First-principles data

Cs₂FeH₄ [I4/mmm, tetragonal] by SevenNet-0 (machine-learned potential) => elastic stiffness c11 11.36 GPa, elastic stiffness c12 4.31 GPa, elastic stiffness c13 6.13 GPa, elastic stiffness c33 16.76 GPa, elastic stiffness c44 -6.40 GPa
In₂B₃N₅ [I4̄m2, tetragonal] by DFT (PBEsol) (remark: doubtful: the cell is unstable against strain in DFT) => elastic stiffness c11 474.4 GPa, elastic stiffness c12 75.30 GPa, elastic stiffness c13 157.9 GPa, elastic stiffness c33 495.6 GPa, elastic stiffness c44 -122.3 GPa
CuBSi4N4 [P-43m] by PET-MAD-S 1.6+D3(BJ) (machine-learned potential) => elastic stiffness c11 40.78 GPa, elastic stiffness c12 54.31 GPa, elastic stiffness c44 -3.82 GPa
Ga₄Bi₃Sb [I4mm, tetragonal], lattice fixed to that of In₄Bi₃Sb by DFT (PBEsol) => elastic stiffness c11 30.82 GPa, elastic stiffness c12 31.63 GPa, elastic stiffness c13 11.72 GPa, elastic stiffness c33 15.11 GPa, elastic stiffness c44 -0.33 GPa